DFT results

With rev-vdW-DF2, we obtain for CH3C(CH2)CH2 adsorbed on the Al/Ni-terminated NiAl(110) surface (remark: this method missed its lab check) a formation energy relative to CH4(g) and H2(g) of 3.38 eV.
Calculations on Rh3Si4 [Pnma, orthorhombic] with optB88-vdW//rev-vdW-DF2 yield a formation enthalpy at 298 K including harmonic vibrational contributions of -0.608 eV atom⁻¹.
With RPBE ΔSCF on r²SCAN+rVV10 geometries, we obtain for a W atom (in F5W; bonded to 5 F, and to 2 Al of the surface) of reacted WF6 (split into F5W (on Al) and F (on Al)) on bare Al(111) (coverage 0.91 per nm²) (remark: not checked against measurements; other products may be lower; less sure for a transition metal in a compound) a tungsten 4f7/2 core-electron binding energy shift (ΔCEBE) from W bonded to 6 F in gaseous WF6, after addition of the work function of the surface without adsorbate of -8.24 eV.
With PBE0-D3(BJ)//ωB97X-D3(BJ), we obtain for the gas-phase dissociative electron attachment e⁻ + ZnMe(OMe) → Zn(OMe) + CH3⁻ (remark: not checked against measurements) a 0 K thermochemical threshold energy of 3.19 eV.
With r²SCAN-D4/SMD//B3LYP-D4, we obtain for the aqueous cleavage of the Ge-Si bond of GeH-Si at a corner of a ten-atom cage cut from silicon and capped with H, as on a (111) face, with Si elsewhere (a cluster model of SiGe) by OH⁻ (3 further explicit waters, etchant at 1 mol/L, direct path with no adduct) (remark: this method missed its lab check; ωB97M-V's barriers for Ge and SiGe are far above those from measured etch rates) a largest free energy barrier at 25 °C measured from the reactants or any preceding minimum of 126.4 kJ mol⁻¹ and a log10 of the Eyring rate constant per bond (s⁻¹) at 25 °C and 1 M etchant of -9.4.
With r²SCAN, we obtain for one N atom replacing one O atom in a-InGaZnO4 at a reduced density of 5.53 g/cm³ (charge 0, with N bonded to Ga at 1.85 Å, Ga at 1.87 Å, Ga at 1.88 Å) (remark: a learned potential made the glass) a Bader charge on that N atom of -1.24 e.
With transition-state theory on rev-vdW-DF2//r²SCAN+rVV10, we obtain for the reaction AlMe3 → AlMe2* + Me* (AlMe3 = trimethylaluminium) at a full inhibitor layer of bis(dimethylamino)dimethylsilane (bound by SiMe2(NMe2)2 → SiC4H12N* + C2H6N*; 1.3 per nm²), less one molecule per cell, on bare W(110) surface (1.48 nm² cell, gas at 10 Pa) (remark: not checked against measurements; from a constrained structure, not a true saddle; the product can fall back, so it assumes a further step that takes 1 s; with estimated vibrations) a log10 of net reaction events per site per second at 150 °C, disregarding competing reactions of 2.5, a log10 of net reaction events per site per second at 250 °C, disregarding competing reactions of 2.0 and a log10 of net reaction events per site per second at 350 °C, disregarding competing reactions of 1.5.
With scalar-relativistic CCSD(T), we obtain for the hydrogen–yttrium neutral-atom pair in isolation (lowest electronic state found, spin-unrestricted) (remark: unlike r2SCAN's) a N↑ − N↓ at 0.25 Å separation of 2, a N↑ − N↓ at 0.3 Å separation of 2, a N↑ − N↓ at 0.45 Å separation of 0.00 and a N↑ − N↓ at 0.5 Å separation of 0.00.